DFT results

r2SCAN gives La2Rh4ZnIn5 [Cmmm] an average distance d_avg from In to the 8 nearest atoms of 2.833 Å.
r2SCAN predicts that MgIn2Sc3Cu6 [Immm] has an average distance d_avg from In to the 8 nearest atoms of 2.784 Å.